{"compound": "F-43m GaN(110) on F-43m AlP(110)", "method": "r2SCAN+rVV10 with HSE06 band edges", "valence offset (film less substrate) [eV]": -0.69, "conduction offset (film less substrate) [eV]": 0.05}
{"compound": "anti-bixbyite Mg3P2(100) on top of tetragonal Si3Ge(110) [diamond structure (100)]", "method": "r2SCAN+rVV10 with HSE06 band edges", "valence offset (film less substrate) [eV]": -1.45, "conduction offset (film less substrate) [eV]": -0.05}